Simulation summary

crystal	symmetry	case	theory	remark	result
α-cristobalite SiO2 (101) with silanol number αOH = 4.9 nm⁻² (single silanols)	-	Ga atom (in C2H6GaO3; bonded to O and C, and to 2 O of the surface) of the adsorbed product of the step O-GaMe2* + O3 → O-GaMe(OOOMe)* (earlier: GaMe3 binds at O-H and loses Me as CH4), adsorption density 0.61 nm⁻²	r²SCAN+rVV10	the product may have lower forms	Ga–O bond length 1.85 angstrom; Ga–C bond length 1.92 angstrom; minimum adsorbate–substrate bond length d(Ga–O) 1.81 angstrom; length of the longest bond from gallium to surface oxygen 2.12 angstrom; z coordinate relative to the highest non-hydrogen atom of the slab without adsorbate 1.0 angstrom
amorphous phase of In-Ga-Zn-O with 1:2:1 cation stoichiometry	-	O atom (bonded to 1 In, 1 Ga and 1 Zn; 3.40 Å from the defect) at an O vacancy (charge 0; the missing O was bonded to 1 In and 2 Ga; nearest metals Ga at 1.4 Å, Ga at 1.5 Å, In at 3.3 Å, In at 3.4 Å and Ga at 3.5 Å)	LAK on r²SCAN geometries	such values missed their lab check; a learned potential made the glass; includes a lasting rearrangement of the glass	¹⁷O NMR quadrupolar coupling parameter C_Q 3.33 MHz
Al3 Ni2	P-3m1	silicon impurity atoms dissolved, chemical potentials bounded by the elemental phases or spontaneous vacancy formation, competing compounds not considered	PBEsol on r²SCAN geometries	the same calculation in r2SCAN missed its lab check; this route is in doubt	Q (V_Ni mechanism, equilibrium, Ni-rich, from the most stable site) 7.38 eV; equilibrium activation energy for diffusion by the Ni vacancy mechanism, relative to its most stable site (Al-rich limit) 3.23 eV
TS1 for Si–N bond cleavage in Si(NH2)3–NH2 (silicon nitride cluster model) by OH⁻ in water	-	1 further explicit water, etchant at 1 mol/L, associative path; at this point: Si-O forms	B3LYP-D4/C-PCM	-	Si(central)–N(leaving) bond length 1.743 angstrom; magnitude of the imaginary frequency ν‡ 176 cm-1; bond-forming Si–O distance 2.444 angstrom; entering group–reaction centre–leaving group angle 78 deg
zinc-blende AlAs	F-43m	silicon–silicon defect pair (SiAl–SiAl), most stable configuration of each charge state	HSE06 hybrid DFT	the pair may not be bound; not checked against measurements	minimum principal component of the elastic dipole tensor, charge state +2, Fermi level at the valence band maximum (positive for expansion) -3.8 eV; intermediate principal value of the elastic dipole tensor (positive = expansive) for charge state +2, Fermi level at the VBM -3.6 eV; most positive principal value of the elastic dipole tensor for charge state +2, Fermi level pinned at the VBM (positive for an expansive defect) -3.4 eV
amorphous phase of In-Ga-Zn-O with 2:1:2 cation stoichiometry	-	O atom (bonded to 1 In and 2 Zn; 3.58 Å from the defect) at an O vacancy holding one H (charge +1; as H on metal; the missing O was bonded to 2 In and 1 Zn; nearest metals In at 2.1 Å, Zn at 2.5 Å, Zn at 2.6 Å, In at 2.7 Å and Zn at 3.2 Å)	r2SCAN meta-GGA	such values missed their lab check; a learned potential made the glass	¹⁷O NMR quadrupolar coupling parameter C_Q -4.38 MHz; asymmetry parameter of the nuclear quadrupole interaction 0.88
C2 Si1 Ti3	P63/mmc	vacancy-assisted yttrium migration, replacing silicon, with a silicon-site vacancy as its partner	RPBE on r²SCAN geometries	the same calculation in r2SCAN missed its lab check	Ea for diffusion at constant cv 0.99 eV
HfSiO4	I41/amd	Ni on Hf's site, charge 0, spin 1, about C1 symmetry, nucleus: O with 1 Si at 1.61 Å, 1 Ni at 2.02 Å and 1 Hf at 2.08 Å, 2.02 Å from the atom with the most spin	PBEsol on HSE06 geometries	-	isotropic ¹⁷O hyperfine constant A_iso -21.1 MHz; axial component of the ¹⁷O hyperfine tensor, (A∥ − A_iso)/2 -8.25 MHz; ¹⁷O CQ -2.58 MHz; spin density integrated over the atom's Voronoi cell 0.088 electrons